Relaxed structures from a DFT study of interstitial H near the interface of Si3N4 on the polar faces of GaN

They can include metastable forms and reference structures, such as a clean host or a free molecule. Learned potentials proposed many of the starting structures, and made any amorphous part.

A periodic cell (Ga150H43N292Si100, charge +1), relaxed in HSE06:
585
Lattice="11.0371 11.4701 0 -11.9201 11.4701 0 -0.2932 -0.2245 23.9293" pbc="T T T"
H -4.235 10.313 0.022
H 7.23 10.306 0.036
N -1.756 12.697 0.446
N 0.029 6.625 0.536
N 9.717 12.695 0.451
N -0.406 18.094 0.539
N -2.297 4.4 0.681
N -2.734 15.869 0.687
N 0.76 3.562 0.836
N 2.168 8.857 0.845
N -0.936 9.636 0.792
N -7.172 11.087 0.779
N 4.302 11.085 0.785
N -4.925 13.436 0.821
N 6.552 13.431 0.825
N -8.082 14.182 0.839
N 3.4 14.18 0.833
N 0.325 15.031 0.833
N -5.788 16.448 0.761
N 5.692 16.447 0.754
N 1.726 20.327 0.836
N -1.382 21.103 0.793
N 3.056 5.776 0.887
N -3.171 7.357 0.926
N -6.211 8.079 0.895
N 5.266 8.077 0.908
N -10.234 11.901 0.864
N 1.247 11.902 0.871
N 2.617 17.245 0.887
N -3.614 18.824 0.934
N -4.058 10.405 1.01
N 7.415 10.4 1.022
Ga -1.342 7.839 1.347
Ga -2.245 10.972 1.318
Ga 9.23 10.969 1.323
Ga -3.178 13.967 1.253
Ga 8.298 13.968 1.253
Ga -1.783 19.306 1.35
Ga 0.403 1.679 1.363
Ga -0.529 4.873 1.411
Ga -3.632 5.561 1.449
Ga 4.754 6.259 1.417
Ga 1.779 7.028 1.365
Ga 0.843 10.182 1.4
Ga -0.038 13.15 1.363
Ga -6.23 14.643 1.41
Ga 5.249 14.644 1.406
Ga -0.965 16.341 1.412
Ga 4.317 17.731 1.409
Ga 1.342 18.5 1.365
Ga 0.399 21.651 1.393
Ga 2.581 4.081 1.464
Ga -7.56 9.337 1.492
Ga 3.918 9.336 1.504
Ga -5.389 11.741 1.451
Ga 6.085 11.739 1.459
Ga -8.543 12.37 1.454
Ga 2.937 12.372 1.459
Ga 2.144 15.55 1.461
Ga -4.073 17.028 1.456
Ga -4.477 8.616 1.556
Ga 7.001 8.611 1.57
N 0.354 1.747 3.34
N -2.68 2.509 3.272
N -0.511 4.837 3.334
N -1.369 7.851 3.311
N -2.256 10.944 3.3
N 9.219 10.941 3.305
N -0.085 13.217 3.345
N -3.12 13.98 3.274
N -0.95 16.307 3.336
N -1.813 19.318 3.315
N 2.569 4.005 3.409
N -3.601 5.554 3.374
N 4.817 6.321 3.391
N 1.692 7.094 3.355
N -7.568 9.37 3.411
N 3.912 9.368 3.425
N 0.818 10.128 3.376
N -5.385 11.671 3.404
N 6.09 11.669 3.414
N -8.444 12.424 3.405
N 3.037 12.423 3.415
N -6.266 14.737 3.372
N 5.212 14.738 3.371
N 2.131 15.473 3.409
N -4.043 17.022 3.381
N 4.378 17.794 3.382
N 1.25 18.565 3.352
N 0.373 21.597 3.366
N -4.472 8.62 3.46
N 7.004 8.615 3.475
Ga 0.802 3.515 3.995
Ga -2.266 4.273 3.977
Ga 3.025 5.81 3.978
Ga -0.051 6.605 4.014
Ga -3.125 7.341 4.008
Ga -6.246 8.092 4.049
Ga 2.123 8.863 4.026
Ga -0.948 9.652 3.975
Ga -4.02 10.434 4.003
Ga 7.457 10.43 4.011
Ga -10.237 11.927 3.981
Ga 1.243 11.928 3.988
Ga -1.828 12.712 3.992
Ga 9.65 12.712 3.991
Ga -4.906 13.473 3.954
Ga 6.573 13.473 3.952
Ga -8.019 14.21 4.026
Ga 3.463 14.211 4.03
Ga 0.363 14.987 3.995
Ga -2.706 15.743 3.981
Ga -5.816 16.504 4.022
Ga 5.664 16.508 4.014
Ga 2.585 17.283 3.969
Ga -0.492 18.075 4.014
Ga -3.566 18.806 4.018
Ga 1.682 20.337 4.018
Ga -1.388 21.119 3.975
Ga 5.231 8.085 4.063
Ga -7.133 11.164 4.053
Ga 4.344 11.162 4.065
N -2.261 4.282 5.931
N -0.948 9.658 5.938
N -4.909 13.47 5.93
N 6.567 13.468 5.93
N -2.701 15.756 5.938
N 2.581 17.287 5.94
N -1.389 21.122 5.936
N -1.386 1.233 5.956
N 0.81 3.52 5.953
N -5.36 5.046 5.96
N 3.025 5.814 5.95
N -0.063 6.59 5.964
N -3.13 7.357 5.951
N -6.248 8.113 5.983
N 5.229 8.102 6.002
N -9.346 8.885 5.966
N 2.134 8.881 5.979
N -4.019 10.427 5.957
N 7.455 10.42 5.967
N -7.132 11.173 5.996
N 4.343 11.168 6.018
N -10.232 11.937 5.957
N 1.251 11.938 5.974
N -1.825 12.704 5.959
N -8.016 14.225 5.978
N 3.466 14.223 5.99
N 0.37 14.993 5.956
N -5.801 16.513 5.969
N -0.506 18.061 5.964
N -3.574 18.821 5.964
Ga 0.381 1.741 6.617
Ga -2.715 2.502 6.584
Ga 2.577 4.032 6.596
Ga -0.497 4.796 6.587
Ga -3.586 5.567 6.551
Ga -6.695 6.32 6.582
Ga 4.785 6.305 6.603
Ga 1.713 7.089 6.595
Ga -1.372 7.887 6.596
Ga -4.471 8.639 6.566
Ga 7.007 8.629 6.578
Ga -7.583 9.387 6.602
Ga 3.897 9.373 6.614
Ga -10.667 10.161 6.612
Ga 0.81 10.155 6.613
Ga -2.26 10.922 6.608
Ga 9.223 10.92 6.602
Ga -5.357 11.691 6.591
Ga 6.125 11.693 6.59
Ga -8.473 12.447 6.614
Ga 3.008 12.449 6.625
Ga -0.064 13.216 6.615
Ga -3.156 13.974 6.583
Ga -6.245 14.722 6.589
Ga 5.242 14.729 6.586
Ga 2.137 15.511 6.588
Ga -0.938 16.271 6.591
Ga -4.033 17.031 6.567
Ga 1.273 18.569 6.586
Ga -1.814 19.356 6.601
N -2.726 2.505 8.543
N -0.486 4.801 8.541
N -3.585 5.587 8.487
N -6.695 6.325 8.527
N 1.719 7.099 8.542
N -1.361 7.92 8.548
N -4.476 8.649 8.511
N 6.999 8.634 8.531
N -7.588 9.384 8.541
N -3.158 13.986 8.541
N -6.252 14.722 8.544
N 5.24 14.735 8.549
N -0.923 16.276 8.549
N -4.036 17.05 8.512
N 1.275 18.579 8.531
N 0.388 1.741 8.591
N 2.577 4.034 8.558
N 4.79 6.3 8.559
N 3.898 9.362 8.565
N -10.661 10.162 8.584
N 0.82 10.154 8.593
N -2.255 10.926 8.574
N 9.223 10.919 8.562
N -5.366 11.684 8.555
N 6.115 11.683 8.56
N -8.474 12.456 8.569
N 3.013 12.456 8.614
N -0.054 13.219 8.596
N 2.139 15.511 8.555
N -1.81 19.384 8.557
Ga -2.273 4.31 9.12
Ga -5.345 5.07 9.125
Ga -0.055 6.609 9.138
Ga -3.138 7.378 9.106
Ga -6.243 8.119 9.124
Ga 5.24 8.086 9.146
Ga 4.347 11.139 9.146
Ga -2.708 15.785 9.132
Ga -0.488 18.087 9.14
Ga -3.577 18.835 9.124
Ga -1.39 1.237 9.188
Ga 0.833 3.524 9.236
Ga 3.012 5.809 9.203
Ga -9.34 8.881 9.216
Ga 2.135 8.864 9.228
Ga -4.032 10.418 9.182
Ga 7.457 10.413 9.164
Ga -7.156 11.166 9.165
Ga 1.239 11.92 9.241
Ga -1.838 12.716 9.195
Ga -4.925 13.465 9.185
Ga 6.552 13.464 9.205
Ga -8.024 14.236 9.211
Ga 3.474 14.273 9.186
Ga 0.397 15.005 9.24
Ga -5.788 16.496 9.158
Ga 2.575 17.299 9.187
Ga -0.934 9.689 9.286
Ga -10.212 11.926 9.271
Ga -1.367 21.162 9.277
N -2.287 4.341 11.045
N -3.123 7.412 11.022
N -1.419 1.242 11.127
N -5.337 5.077 11.055
N -0.062 6.641 11.06
N -6.23 8.113 11.059
N 5.262 8.057 11.108
N 7.442 10.407 11.128
N -7.191 11.134 11.1
N 4.298 11.097 11.123
N -1.851 12.737 11.138
N -2.711 15.832 11.062
N -5.769 16.466 11.116
N 2.568 17.296 11.129
N -0.491 18.121 11.065
N -3.567 18.862 11.06
N 0.827 3.536 11.233
N 3.01 5.817 11.155
N 2.157 8.841 11.191
N -9.326 8.859 11.176
N -4.038 10.425 11.152
N -10.201 11.91 11.247
N 6.527 13.437 11.195
N -4.92 13.455 11.155
N -8.024 14.25 11.169
N 3.482 14.27 11.195
N 0.401 15.017 11.243
N -0.913 9.76 11.33
N 1.272 11.906 11.265
N -1.359 21.218 11.31
Ga 3.053 12.461 11.52
Ga -0.524 4.868 11.649
Ga 7.016 8.611 11.646
Ga -2.702 2.561 11.708
Ga -3.59 5.657 11.671
Ga 4.801 6.248 11.71
Ga -6.685 6.334 11.68
Ga -1.384 7.909 11.737
Ga -4.471 8.618 11.692
Ga -7.546 9.338 11.745
Ga -5.437 11.651 11.713
Ga -3.146 14.056 11.704
Ga -0.948 16.357 11.66
Ga -4.041 17.102 11.715
Ga -1.805 19.383 11.742
Ga 0.351 1.716 11.84
Ga 1.666 7.052 11.824
Ga 3.934 9.276 11.778
Ga 6.059 11.623 11.751
Ga -6.255 14.695 11.775
Ga 5.271 14.798 11.769
Ga 1.249 18.551 11.815
Ga 2.598 4.06 11.926
Ga -2.347 11.023 11.87
Ga 9.143 11.001 11.861
Ga -8.433 12.454 11.851
Ga -0.095 13.213 11.852
Ga 2.164 15.57 11.94
Ga -10.547 10.126 12.007
Ga 0.933 10.096 12.028
H 0.215 1.486 13.375
H -8.188 12.587 13.436
H -0.214 12.984 13.389
N 5.724 11.013 13.533
N -5.803 11.502 13.548
N -2.531 2.877 13.552
N -0.713 5.167 13.578
N -3.42 5.751 13.605
N 5.067 6.087 13.608
N -6.619 6.335 13.582
N -1.503 7.786 13.626
N -4.484 8.318 13.584
N -2.995 14.462 13.556
N -1.118 16.69 13.595
N -3.835 17.317 13.644
H -4.863 4.529 13.702
N 1.369 7.108 13.744
N 7.042 8.486 13.682
H 4.21 12.991 13.704
N 5.397 15.312 13.68
N 0.985 18.621 13.739
N -1.882 19.318 13.651
N 2.931 4.294 13.808
N 4.04 8.62 13.769
N -7.432 8.848 13.754
N 2.53 15.78 13.806
N 8.484 11.27 13.92
N -2.891 11.495 13.936
N -6.357 14.602 13.875
H -0.058 4.495 14.006
N -9.955 9.83 13.96
N 1.589 9.794 13.965
H -0.462 16.014 14.021
Si -2.356 4.513 14.058
Si -3.101 7.404 14.147
H 4.222 9.558 14.148
H -7.282 9.798 14.12
H -5.388 14.851 14.099
Si -2.769 16.082 14.09
Si -6.017 7.774 14.187
Si -3.443 18.911 14.197
Si -0.251 6.797 14.266
Si 5.46 7.585 14.25
Si 7.016 10.269 14.306
H 5.742 14.538 14.275
Si 4.082 16.336 14.336
Si -0.62 18.315 14.281
H 0.406 2.614 14.448
Si -7.383 16.101 14.372
Si 2.358 8.291 14.503
H 9.289 10.909 14.478
H -2.153 11.001 14.483
H 0.036 14.116 14.459
Si 1.947 19.853 14.48
Si -4.513 11.198 14.625
Si 5.183 12.261 14.613
Si -6.322 12.809 14.591
Si 8.168 13.074 14.688
Si -3.083 13.212 14.717
N 6.558 13.063 15.146
N 0.146 14.862 15.146
N 0.5 3.349 15.151
Si 2.129 3.877 15.266
Si -10.629 10.593 15.261
Si 0.919 10.573 15.266
N -4.661 12.861 15.291
Si 1.783 15.345 15.278
N 1.109 12.249 15.507
N -10.465 12.267 15.519
N -2.323 4.314 15.726
N -0.784 10.628 15.674
N -2.689 15.805 15.746
N -1.288 22.074 15.692
N 2.981 14.142 15.808
N -8.589 14.184 15.833
N -1.51 1.769 15.87
N 5.707 7.57 15.941
N -5.799 7.686 15.893
N -3.026 7.842 15.854
N -4.886 10.186 15.926
N -7.28 11.927 15.892
N -1.793 13.304 15.888
N -3.43 19.298 15.895
N -0.417 6.75 16.01
N 6.618 10.061 15.953
N 4.174 11.675 15.951
N -0.808 18.244 16.026
Si -0.953 3.393 16.143
N -7.254 16.276 16.097
N 4.24 16.315 16.07
N 2.811 7.999 16.18
N -8.68 8.05 16.166
Si -1.277 14.924 16.16
Si -0.198 0.777 16.268
H -2.439 5.118 16.325
Si -0.523 12.258 16.275
Si -8.945 12.625 16.273
Si 2.617 12.589 16.294
N 1.906 5.21 16.404
Si -4.443 8.596 16.441
H -2.843 16.568 16.39
N 1.523 16.691 16.415
Si 7.049 8.49 16.538
Si -1.686 7.564 16.895
Si 4.37 7.846 16.934
Si -7.111 7.931 16.903
N -10.206 10.026 16.898
N 1.307 9.992 16.901
Si -6.216 10.866 16.918
Si 4.123 14.782 16.93
Si -2.078 19.03 16.933
Si 5.292 10.735 16.964
H 5.906 13.415 16.957
Si -7.422 14.774 16.979
H -5.52 13.514 17.076
Si 3.395 5.345 17.216
Si 0.443 5.693 17.151
Si 3.016 16.842 17.218
Si 0.07 17.193 17.165
Si -0.351 10.177 17.298
Si -0.818 21.66 17.315
N -7.243 9.581 17.527
N -0.471 4.155 17.588
Si 2.52 9.114 17.619
Si -8.976 9.168 17.598
N 4.278 9.456 17.602
N -0.841 15.664 17.611
N 5.231 13.734 17.665
N -6.261 13.803 17.719
H -4.683 6.047 17.839
N -1.175 8.895 17.929
N -9.345 12.785 17.927
N 2.158 12.8 17.923
H -5.1 17.501 17.869
N -0.188 0.303 18.002
N -0.574 11.767 17.995
N -1.603 20.363 17.964
N -2.091 6.415 18.085
N 4.035 6.633 18.119
N -2.509 17.876 18.108
N 3.625 18.162 18.101
N 3.465 3.955 18.201
N 7.106 8.696 18.219
N -4.397 8.766 18.152
N 6.412 11.513 18.174
N -5.084 11.583 18.176
N 3.097 15.432 18.177
H -9.912 12.051 18.321
H 1.591 12.073 18.332
N 0.589 6.703 18.577
N 0.167 18.193 18.594
H -3.185 13.593 18.695
H 8.28 13.576 18.668
Si -3.562 5.976 18.791
Si -3.979 17.439 18.823
Si 7.377 10.31 18.914
Si -4.114 10.357 18.879
Si -9.263 14.153 18.946
Si 2.255 14.176 18.927
Si -1.443 3.856 19.043
Si -1.85 15.336 19.049
N -1.865 2.177 19.147
Si 5.464 12.711 19.121
N -2.26 13.657 19.107
Si -6.036 12.73 19.156
N -3.136 4.411 19.326
N -9.372 8.834 19.332
N 2.095 8.806 19.341
N -3.559 15.868 19.345
Si -0.925 6.483 19.371
Si -1.546 12.136 19.415
Si 9.904 12.132 19.437
Si -1.34 17.956 19.395
N 8.977 10.635 19.529
N -2.498 10.659 19.487
Si -1.374 9.277 19.631
Si -4.974 8.117 19.716
Si -1.804 20.741 19.665
Si 4.261 6.234 19.84
Si 6.498 8.072 19.779
Si 3.844 17.735 19.824
Si 1.587 7.225 19.933
N 4.541 11.373 19.949
Si 1.172 18.717 19.935
N 1.291 2.995 19.973
N -6.946 11.379 19.959
N 0.877 14.482 19.954
N -0.562 4.941 20.063
N -8.1 13.732 20.115
N 3.375 13.736 20.123
N -0.98 16.417 20.08
N -3.984 6.846 20.243
N -6.499 16.343 20.177
N 4.986 16.355 20.173
N 2.546 5.82 20.273
N -1.586 7.753 20.31
N -6.58 7.915 20.27
N 4.886 7.876 20.296
N -4.836 9.744 20.317
N 6.632 9.712 20.345
N 5.953 13.927 20.329
N 2.133 17.31 20.261
N -4.415 18.282 20.287
N -2.021 19.216 20.333
Si -4.371 4.021 20.426
N -5.523 13.925 20.365
Si -4.809 15.489 20.443
N -9.785 11.768 20.512
N 1.702 11.763 20.501
Si 1.11 4.625 20.609
N -0.032 9.871 20.582
Si -9.757 10.043 20.584
Si 1.714 10.037 20.577
Si 0.698 16.104 20.61
N -0.464 21.336 20.611
Si 4.457 14.81 20.746
Si -6.693 9.726 20.804
Si 4.777 9.714 20.811
Si -8.151 12.176 20.807
Si 3.337 12.174 20.796
Si -7.025 14.806 20.759
Si 0.7 13.054 21.044
N -0.495 0.91 21.148
Si 1.124 1.575 21.063
H -0.387 10.686 21.095
N -0.922 12.392 21.131
H -0.822 22.151 21.123
N 0.686 7.337 21.542
Si -2.79 7.354 21.464
H 0.142 8.197 21.489
Si -3.218 18.812 21.491
N 0.264 18.808 21.546
H -0.275 19.672 21.504
N -8.335 9.871 21.674
N 3.138 9.867 21.671
Si -4.212 10.076 21.915
Si 7.26 10.063 21.938
N -4.116 4.274 22.165
N -3.541 11.732 22.152
N 7.924 11.721 22.168
N -4.554 15.748 22.178
N 0.76 4.808 22.317
N -3.278 8.723 22.319
N 8.2 8.712 22.338
N 0.344 16.28 22.32
N -1.939 6.007 22.356
N -5.943 10.134 22.403
N 5.524 10.121 22.415
N -7.403 15.082 22.415
N 4.083 15.08 22.406
N -2.364 17.47 22.369
Si -1.677 1.237 22.514
N 1.671 2.284 22.543
N -1.362 3.011 22.528
H -4.345 12.279 22.476
H 7.12 12.266 22.495
N -7.85 12.392 22.479
N 3.634 12.387 22.473
Si -2.105 12.712 22.503
N 1.238 13.753 22.532
N -1.794 14.486 22.526
H -5.985 6.1 22.552
H 5.489 6.097 22.556
Si -0.175 6.216 22.64
Si -0.598 17.683 22.644
Si -2.512 4.377 22.832
Si -2.947 15.845 22.841
Si -6.134 16.173 22.938
Si 5.347 16.173 22.93
Si 0.373 3.334 23.044
Si -7.421 10.815 22.959
Si 4.05 10.812 22.963
Si -8.497 13.86 23.048
Si 2.99 13.858 23.039
Si -0.057 14.804 23.039
H -1.292 9.398 23.703
H 1.489 20.106 23.746
H -1.746 20.864 23.704
H -3.512 7.295 23.846
H -6.464 7.911 23.807
H 5.013 7.913 23.82
H 1.933 8.638 23.754
H -3.962 18.769 23.856
